First-principles data

NiAs-type SnCu (under biaxial strain of +2.4% in the (0001) plane, other dimensions fixed) was studied in SevenNet-l3i5 (machine-learned potential), where its strain-induced change in total energy equals 10.73 meV per atom and its mean in-plane normal stress in the tension-positive convention equals 3.484 GPa.

galena (PbS) in Fm-3m (+3% biaxial strain in the (111) plane) was studied in PBEsol, where its strain-induced change in total energy equals 11.23 meV per atom and its mean in-plane normal stress in the tension-positive convention equals 2.315 GPa.

Within MACE-MPA-0 (machine-learned potential), BeZnS2 in P-4m2, no. 115 (-1.2% strain applied along the [001] axis) is found to have a strain-induced change in total energy of 0.579 meV per atom and a uniaxial stress σ (positive in tension) of -0.890 GPa.

Within PBE, alpha-GeTe in R3m, no. 160 (under biaxial strain of -3% in the (0001) plane, other dimensions fixed) is found to have a strain-induced change in total energy of 18.17 meV per atom and a mean in-plane normal stress in the tension-positive convention of -3.699 GPa.

Within PET-MAD-S 1.6 (machine-learned potential), 2H-SiC in P63mc (-1.2% uniaxial strain along [0001]) is found to have a strain-induced change in total energy of 2.333 meV per atom and a uniaxial stress σ (positive in tension) of -6.026 GPa.

Within PET-MAD-S 1.6+D3(BJ) (machine-learned potential), ZnO in F-43m (+1% uniaxial strain along [001]) is found to have a strain-induced change in total energy of 0.155 meV per atom and a uniaxial stress σ (positive in tension) of 0.472 GPa.

Within GFN1-xTB (tight binding), cubic AlP (+2% strain applied along the [001] axis) is found to have a strain-induced change in total energy of 1.837 meV per atom and a uniaxial stress σ (positive in tension) of 1.374 GPa.

Within PBEsol+D3, AlBNAs in R3m, no. 160 (+2.4% biaxial strain parallel to (10-10)) is found to have a strain-induced change in total energy of 15.44 meV per atom and a mean in-plane normal stress in the tension-positive convention of 8.210 GPa.

half-Heusler LiZnN (+3% biaxial strain parallel to (111)) was studied in PET-OMAD-S+D3(BJ) (machine-learned potential), where its strain-induced change in total energy equals 13.24 meV per atom and its mean in-plane normal stress in the tension-positive convention equals 7.334 GPa.

Within rVV10, ZrO2 in P42/nmc, no. 137 (under biaxial strain of +3% in the (001) plane, other dimensions fixed) is found to have a strain-induced change in total energy of 33.51 meV per atom and a mean in-plane normal stress in the tension-positive convention of 14.55 GPa.

MgZn2O3 in I4/mmm (-2.25% uniaxial strain along [001]) was studied in rigid-ion Morse (force field), where its strain-induced change in total energy equals 4.160 meV per atom and its uniaxial stress σ (positive in tension) equals -6.706 GPa.

rutile SnO2 in P42/mnm, no. 136 (under biaxial strain of -4.5% in the (001) plane, other dimensions fixed) was studied in PET-OMAD-S (machine-learned potential), where its strain-induced change in total energy equals 67.76 meV per atom and its mean in-plane normal stress in the tension-positive convention equals -22.27 GPa.

Within PW91, O3-NaScO2 (+1% biaxial strain parallel to (0001)) is found to have a strain-induced change in total energy of 2.097 meV per atom and a mean in-plane normal stress in the tension-positive convention of 3.017 GPa.

Within MACE-MPA-0+D3(BJ) (machine-learned potential), Zn2STe in P3m1, no. 156 (under biaxial strain of -3% in the (0001) plane, other dimensions fixed) is found to have a strain-induced change in total energy of 19.07 meV per atom and a mean in-plane normal stress in the tension-positive convention of -4.628 GPa.

Within CHGNet 0.3.0 (machine-learned potential), Cs2AgSbCl6 double perovskite (+3.6% biaxial strain parallel to (111)) is found to have a strain-induced change in total energy of 4.773 meV per atom and a mean in-plane normal stress in the tension-positive convention of 0.657 GPa.

CaF2 in Fm-3m (+1% uniaxial strain along [001]) was studied in PBEsol, where its strain-induced change in total energy equals 0.420 meV per atom and its uniaxial stress σ (positive in tension) equals 1.429 GPa.